DFT-PBEsol run on beta-Li3PO4 (Pmn21), S substituting for O (site 2 of 3), 1 in 16 finished: energy of substitution = 3.86 eV
PET-MAD-S 1.6 (machine-learned potential) run on LaBC (I4mm, no. 107), La-site Ba (BaLa), 1 of 8 replaced finished: energy of substitution = 1.98 eV
SevenNet-l3i5 (machine-learned potential) run on CsBa2PI2 (P-6m2, no. 187), I-site S (SI), 1 of 8 replaced finished: energy of substitution = 0.74 eV
r2SCAN+rVV10 run on SnMoSe4 (P-6m2, no. 187), Se-site P (PSe) (next to 3 Mo), 1 of 16 replaced (remark: doubtful: it includes the strain energy of another functional's geometry) finished: energy of substitution = 1.13 eV
PBE+D3(BJ) run on LiCuAl10O16 (P2/m, no. 10), Al-site Zn (ZnAl) (site 4 of 5), 1 of 10 replaced (remark: doubtful: it includes the strain energy of another functional's geometry) finished: energy of substitution = 3.10 eV
DFT-PBEsol run on ordered Si0.5Ge0.5 (Cm, no. 8), Ge-site As (AsGe) (site 3 of 6), 1 of 18 replaced (remark: doubtful) finished: energy of substitution = 0.30 eV
PET-OMat-S (machine-learned potential) run on TaWMoN3 (R3), Nb substituting for W, under +0.75% of biaxial strain in the (0001) plane, 1 in 4 finished: energy of substitution = -1.91 eV
PET-OMat-S (machine-learned potential) run on ordered AgIn0.5Ga0.5Te2 (I-4, no. 82), Ga-site Sn (SnGa), 1 of 4 replaced finished: energy of substitution = 0.73 eV
DFT-PBEsol run on HfZrSi2O8 (I-4m2), Bi substituting for Si (site 1 of 2), 1 in 6 (remark: doubtful) finished: energy of substitution = 8.95 eV
SCAN run on Ge7Si (R3), In substituting for Si, 1 in 4 (remark: doubtful: it includes the strain energy of another functional's geometry) finished: energy of substitution = -0.17 eV
DFT-r2SCAN run on W2MoSi6 (C222), Nb substituting for Mo, 1 in 4 finished: energy of substitution = -0.29 eV
DFT-r2SCAN run on Ca2BiNbO6 (Amm2, no. 38), Nb-site W (WNb), 1 of 4 replaced (remark: doubtful) finished: energy of substitution = 3.09 eV
DFT-PBEsol run on Ge2SbAlTe5 (P3m1, no. 156), Al-site Zn (ZnAl), 1 of 4 replaced (remark: doubtful: it includes the strain energy of another functional's geometry) finished: energy of substitution = 0.57 eV
DFT-PBE run on Pt2Bi3Sb (R-3, no. 148), Sb-site Pb (PbSb), 1 of 4 replaced (remark: doubtful: it includes the strain energy of another functional's geometry) finished: energy of substitution = 0.53 eV
DFT-PBEsol run on Fe (iron) (Fm-3m, no. 225), substitutional Cu dopant (CuFe), 1 of 27 replaced (remark: doubtful) finished: energy of substitution = 0.64 eV
MACE-MPA-0 (machine-learned potential) run on ordered Ta0.5Nb0.5N (Cmc21, no. 36), Ta-site Mo (MoTa), 1 of 8 replaced finished: energy of substitution = 1.60 eV
PET-OMAD-S (machine-learned potential) run on CdIn2O4 (cadmium indate) (I41/amd, no. 141), In-site Zr (ZrIn), 1 of 8 replaced finished: energy of substitution = -4.58 eV
DFT-PBE run on YCoGa5 (P4/mmm, no. 123), Y-site Sr (SrY), 1 of 4 replaced finished: energy of substitution = 1.51 eV
DFT-PBE run on PbS (I4/mmm), P substituting for S, under -0.5% of biaxial strain in the (001) plane, 1 in 16 finished: energy of substitution = 1.80 eV
DFT-PBEsol run on Hf2Ti2NbN5 (R3m, no. 160), Nb-site W (WNb), 1 of 4 replaced finished: energy of substitution = 2.22 eV
DFT-PBEsol run on Al6PAs3Sb2 (P1, no. 1), As-site Se (SeAs) (site 3 of 3), 1 of 9 replaced (remark: doubtful: it includes the strain energy of another functional's geometry) finished: energy of substitution = 0.29 eV
DFT (LDA) run on ordered Sc0.6In0.4N (C2/m, no. 12), In-site Zn (ZnIn), 1 of 6 replaced (remark: doubtful: it includes the strain energy of another functional's geometry) finished: energy of substitution = 1.04 eV
DFT-PBE run on Ti2CdPb (Pmmm, no. 47), Cd-site In (InCd), 1 of 8 replaced finished: energy of substitution = -0.23 eV
PET-MAD-S 1.6 (machine-learned potential) run on MgHf2N3I (P4/mmm, no. 123), Mg-site Zn (ZnMg), 1 of 4 replaced finished: energy of substitution = 2.21 eV
DFT-PBEsol run on MgCd2S3 (P63mc, no. 186), Cd-site In (InCd) (site 2 of 2), 1 of 12 replaced (remark: doubtful: it includes the strain energy of another functional's geometry) finished: energy of substitution = 1.03 eV
DFT-r2SCAN run on Sn2Si5Ge7 (Cm, no. 8), Si-site In (InSi) (site 3 of 3), 1 of 10 replaced (remark: doubtful) finished: energy of substitution = 0.32 eV
DFT (LDA) run on Al2O3 (alumina) (R3m, no. 160), Al-site Pb (PbAl) (6-fold site), 1 of 14 replaced (remark: doubtful: it includes the strain energy of another functional's geometry) finished: energy of substitution = 6.44 eV
MACE-MPA-0+D3(BJ) (machine-learned potential) run on ordered In0.75Ga0.25Se0.75S0.25 (P3m1, no. 156), Se-site Sb (SbSe) (site 2 of 3), 1 of 12 replaced finished: energy of substitution = 1.47 eV
DFT-PBEsol run on ordered Sn0.25Si0.25Ge0.5 (R3m, no. 160), Sn-site Bi (BiSn), +3% equibiaxial strain in (0001) ∥ cubic {111}, replacing 1 in every 7 (remark: doubtful: it includes the strain energy of another functional's geometry) finished: energy of substitution = 0.67 eV
SevenNet-l3i5 (machine-learned potential) run on Ga3AsSb2 (Imm2, no. 44), Ga-site Si (SiGa) (next to 2 As and 2 Sb), 1 of 15 replaced finished: energy of substitution = 0.91 eV
PET-OMat-S (machine-learned potential) run on ThWB4 (Cmmm, no. 65), W-site Mn (MnW), 1 of 4 replaced finished: energy of substitution = -0.11 eV
WC run on ordered Sn0.125Si0.875 (P3m1, no. 156), Si-site P (PSi) (site 1 of 7), 1 of 28 replaced (remark: doubtful: it includes the strain energy of another functional's geometry) finished: energy of substitution = 0.14 eV